Simulation summary

According to r2SCAN+rVV10, a free-standing HfO2 slab (parent phase: antipolar orthorhombic Pbca, orientation: (211), cation layers: 5) (ε∥ = +3% (biaxial), both faces clean, (hkl) in the 10.0 × 5.2 × 5.0 Å setting) (remark: not checked against measurements) has a cation layer 1 effective coordination number (layers numbered from the higher-vacuum-level side) of 5.3, a cation layer 2 effective coordination number (layers numbered from the higher-vacuum-level side) of 6.8, a cation layer 3 effective coordination number (layers numbered from the higher-vacuum-level side) of 6.8, a cation layer 4 effective coordination number (layers numbered from the higher-vacuum-level side) of 6.6 and a cation layer 5 effective coordination number (layers numbered from the higher-vacuum-level side) of 5.4.